compound	system	theory	remark	nearest Cu neighbour distance from the In solute [Å]	In solute charge from Bader analysis [e]	Voronoi volume of the In solute [Å^3]
In at the Cu(111)/B1-TaN(111) CSL interface (Ta termination)	preferred site, area per solute 0.72 nm², surface cell ratio 13:9, relative rotation 13.9°, residual TaN strain -2.3% / -2.3%	DFT-r2SCAN	an idealized interface, with no sites tried inside the TaN; the partner has distorted	2.62	0.39	12.9